Computed values

We ran PET-OMAD-S (machine-learned potential) on KLiCdSe2 [I-4m2] (remark: without LO-TO splitting) and found that its top optical phonon is 320 cm⁻¹.
We ran DFT-PBEsol on tetragonal CoFe2Mn2Ni [P4mm] (remark: doubtful) and found that its transverse speed of sound in a polycrystal is 3.891 km/s and its elastic Debye temperature is 590.2 K.
We ran r²SCAN-L on orthorhombic Al3AsNP [Imm2] (under 2.5 GPa) and found that its calculated band gap is 0.77 eV.
We ran r²SCAN+SOC on trigonal CaCl6CsLa [P312] (remark: doubtful) and found that its hole mass (harmonic mean over directions) is 2.023 m_e.
When trigonal CaMg2S3 [P-3m1] is calculated with DFT-PBEsol, the hole mass (harmonic mean over directions) is 0.507 m_e, the shear modulus (Hill average) is 47.17 GPa, the Young's modulus (Hill average) is 116.2 GPa, the elastic constant C11 is 132.0 GPa and the elastic constant C12 is 41.04 GPa.
We ran DFT-PBEsol on CaNiPt2Al2 [Cmmm] and found that its density of states within about 0.4 eV of the Fermi level is 0.355 states/eV per atom, its shear modulus (Hill average) is 77.62 GPa, its Young's modulus (Hill average) is 196.0 GPa, its highest zone-centre vibration of the computed cell is 388.1 cm⁻¹, its energy of mixing from CaNi3Al2 and CaPt3Al2 in the P6/mmm structure is -38.62 meV/atom and its Poisson's ratio (Hill average) is 0.262.
We ran SevenNet-0 (machine-learned potential) on PdRuF6 [R-3] (+1% biaxial strain in the (0001) plane) and found that its volume is 14.4 Å³ per atom.
When orthorhombic CdMgO4Zn2 [Cmmm] ([010], [001] shear strain component = +1.5%) is calculated with N12, the energy relative to the unstrained cell is 0.292 meV/atom and the shear stress is 0.648 GPa.
When rhombohedral Hg2Pb2STe3 [R3m] is calculated with revPBE0+SOC, the calculated band gap is 0.58 eV.
When K2CdSnBr6 [R3] is calculated with DFT (r2SCAN), the lowest optical phonon at the zone centre (negative if imaginary) is 34.38 cm⁻¹, the mean electronic relative permittivity is 3.933 and the long-wavelength refractive index (mean over directions) is 1.983.
When BaCu3O4 [Cmmm] (+3% biaxial strain in the (010) plane) is calculated with PET-OMat-S (machine-learned potential) (remark: without LO-TO splitting), the top optical phonon is 498 cm⁻¹.
When rhombohedral Al2In3P2Sb3 [R3m] (uniaxial strain ε = +1.5% along [1-100]) is calculated with hybrid DFT (HSE06), the energy relative to the unstrained cell is 1.551 meV/atom and the uniaxial stress, positive in tension is 1.115 GPa.
When tetragonal Ba2ClGaO3 [P4/nmm] is calculated with MACE-MPA-0 (machine-learned potential), the shear modulus (Hill average) is 35.38 GPa, the Young's modulus (Hill average) is 89.39 GPa, the elastic constant C11 is 108.3 GPa, the elastic constant C12 is 68.58 GPa, the elastic constant C13 is 35.98 GPa and the elastic constant C33 is 84.48 GPa.
When Hf2ZnN [R-3m] (+2.4% biaxial strain in the (0001) plane) is calculated with DFT (r2SCAN), the lowest optical phonon at the zone centre (negative if imaginary) is 109.9 cm⁻¹.
We ran DFT-PBEsol on monoclinic BaGeS2 [Pm] and found that its bulk modulus is 44 GPa.
When tetragonal CaCl8Sr3 [I4/mmm] is calculated with SevenNet-0 (machine-learned potential), the energy of formation is -2.54 eV per atom.
We ran PET-OMat-S (machine-learned potential) on tetragonal InN3ScY [I4mm] (+1.6% (001) biaxial strain) and found that its energy relative to the unstrained cell is 5.413 meV/atom and its mean in-plane stress, positive in tension is 3.972 GPa.
We ran HISS on δ-Al3Ni2 and found that its calculated band gap is 0.00 eV.
When rhombohedral Cd4HgS5 [R3m] is calculated with DFT-PBEsol, the elastic Debye temperature is 205.3 K.
We ran TASK on cubic KPSr [F-43m] and found that its mean electron mass is 0.86 electron masses.
We ran PBEsol+DMFT on tetragonal Al2FeRh3 [P4/mmm] (uniaxial strain ε = +3% along [100]) and found that its largest lasting moment of a d shell in the paramagnet is 2.967 μB and its largest instantaneous moment of a d shell is 3.094 μB.
When chalcopyrite CuGaTe2 is calculated with DFT-PBEsol, the calculated band gap is 0.34 eV. Measurements on CuGaTe2 (I-42d) find a band gap of 1.2 eV (chalcopyrite, 300 K).
We ran DFT-PBEsol on tetragonal Ca4GeS5 [I4] and found that its volume is 22.0 Å³ per atom.
When Hf3ZrCN3 [Pm-3m] is calculated with DFT (LDA), the density of states within about 0.2 eV of the Fermi level is 0.269 states/eV per atom.